| Formula | Space group | Functional | Lattice parameter a [Å] | Lattice constant c [Å] | Mass per unit volume [g/cm3] | Mean distance to the closest neighbouring atom [Å] |
|---|---|---|---|---|---|---|
| CsK₂InCl₆ | R3, #146 | HSE | 7.748 | 20.35 | 2.536 | 2.741 |